crystal & symmetry & theory & result \\
\hline
Al1 Ca1 Cu1 Zn1 & R3m, rhombohedral & DFT-r2SCAN & unit-cell parameter a 4.255 Å; unit-cell parameter c 15.35 Å; density 4.058 g/cm³; ⟨d_NN⟩ 2.600 Å; shortest interatomic distance 2.460 Å \\
Al6 Mo1 Nb1 & C2/m, monoclinic & DFT-r2SCAN & unit-cell parameter a 9.229 Å; b 3.886 Å; unit-cell parameter c 7.499 Å \\